Computed values

With LAK on r2SCAN geometries, we obtain for an O atom (bonded to 1 In and 3 Zn; 3.36 Å from the defect) at an O vacancy (charge 0; the missing O was bonded to 1 Ga and 3 Zn; nearest metals Ga at 1.6 Å, Zn at 1.8 Å, Zn at 1.8 Å, Zn at 3.1 Å and Ga at 3.4 Å) in amorphous phase of InGaZnO4 (3 K/ps quench) (remark: such values missed their lab check; a learned potential made the glass) a NQCC C_Q for ¹⁷O of 2.90 MHz.